DFT results

IGZO (space group P2/m), zinc vacancy, with its cations ordered, net spin 1 μB at charge +1 and 0 μB at charge 0; DD-r2SCAN + one-dimensional multiphonon theory with HSE06 coupling (remark: one charge is never the lowest (negative U); from an extrapolated curve; such values missed their lab check badly, and real capture can be far faster); direct nonradiative multiphonon hole capture cross section at T = 300 K, initial charge state 0 4.8e-15 cm²
diamond cubic Si (space group Fd-3m), S on Si's site next to interstitial Ni, net spin 1 μB at charge +1 and 0 μB at charge 0, in a metastable form at charge +1; r2SCAN + one-dimensional multiphonon theory with HSE06 coupling (remark: it has rearranged away from the named sites; from an extrapolated curve; depends on where the coupling is taken; such values missed their lab check badly, and real capture can be far faster); direct nonradiative multiphonon hole capture cross section at T = 300 K, initial charge state 0 6.7e-16 cm²
wurtzite gallium(III) nitride, lead on the gallium site, net spin 0 μB at charge +1 and 1 μB at charge 0; r2SCAN + one-dimensional multiphonon theory with HSE06 coupling (remark: from an extrapolated curve; near or past the s-wave limit, so it only shows fast capture; such values missed their lab check badly, and real capture can be far faster); direct nonradiative multiphonon electron capture cross section at T = 300 K, initial charge state +1 7.8e-13 cm²
4H-silicon carbide, beryllium on the carbon site, on the quasi-cubic site of C, net spin 1 μB at charge +3 and 0 μB at charge +2; HSE06 + one-dimensional multiphonon theory (remark: it has rearranged away from the named sites; the repulsion is overstated; such values missed their lab check badly, and real capture can be far faster); direct nonradiative multiphonon hole capture cross section at T = 300 K, initial charge state +2 2.1e-19 cm²; direct nonradiative multiphonon hole capture cross section at T = 150 K, initial charge state +2 8.2e-21 cm²; direct nonradiative multiphonon hole capture cross section at T = 450 K, initial charge state +2 9.1e-19 cm²; hole trapping coefficient at 300 K via direct multiphonon emission, trap charge state +2 prior to capture 1.9e-12 cm³/s; E_a of the hole-capture cross-section σ_p(T) around 300 K (initial charge state q = +2) 0.10 eV
hafnia (space group Pca2_1), oxygen vacancy, on the O site with 4 Hf neighbours at a mean 2.18 Å, net spin 1 μB at charge +1 and 0 μB at charge 0, in a metastable form at charge +1; HISS + one-dimensional multiphonon theory with HSE06 coupling (remark: other routes probably dominate; depends on where the coupling is taken; such values missed their lab check badly, and real capture can be far faster); direct nonradiative multiphonon electron capture cross section at T = 300 K, initial charge state +1 1.6e-18 cm²
corundum (aluminum oxide), gallium on the aluminum site, net spin 1 μB at charge -1 and 0 μB at charge -2; DD-r2SCAN + one-dimensional multiphonon theory with HSE06 coupling (remark: one charge is never the lowest (negative U); such values missed their lab check badly, and real capture can be far faster); direct nonradiative multiphonon electron capture cross section at T = 300 K, initial charge state -1 1.5e-15 cm²
β-silicon nitride (space group P6_3/m), sulfur on the nitrogen site, on the N site with 3 Si neighbours at a mean 1.74 Å, net spin 0 μB at charge -1 and 1 μB at charge -2, in a metastable form at charge -1; HSE06 + one-dimensional multiphonon theory (remark: it has rearranged away from the named sites; one charge is never the lowest (negative U); from an extrapolated curve; such values missed their lab check badly, and real capture can be far faster); direct nonradiative multiphonon electron capture cross section at T = 300 K, initial charge state -1 2.5e-17 cm²; direct nonradiative multiphonon electron capture cross section at T = 150 K, initial charge state -1 3.7e-18 cm²; direct nonradiative multiphonon electron capture cross section at T = 450 K, initial charge state -1 5.6e-17 cm²; electron capture coefficient C_n at 300 K by direct multiphonon capture, initial charge state -1 3.4e-10 cm³/s; local Arrhenius activation energy of the electron-capture cross-section σ_n at about 300 K, trap charge -1 before capture 0.06 eV
α-quartz silicon dioxide, palladium on the silicon site, net spin 2 μB at charge 0 and 1 μB at charge -1, in a metastable form at charge 0; HISS + one-dimensional multiphonon theory with HSE06 coupling (remark: a lower state was found; other routes probably dominate; depends on where the coupling is taken; such values missed their lab check badly, and real capture can be far faster); direct nonradiative multiphonon hole capture cross section at T = 300 K, initial charge state -1 5.7e-20 cm²
monoclinic zirconium dioxide (space group P2_1/c), sulfur on the oxygen site, on the O site with 3 Zr neighbours at a mean 2.09 Å, net spin 0 μB at charge +4 and 1 μB at charge +3; r2SCAN + one-dimensional multiphonon theory with HSE06 coupling (remark: it has rearranged away from the named sites; one charge is never the lowest (negative U); one vibration describes it poorly; other routes probably dominate; depends on where the coupling is taken; such values missed their lab check badly, and real capture can be far faster); direct nonradiative multiphonon electron capture cross section at T = 300 K, initial charge state +4 4.2e-16 cm²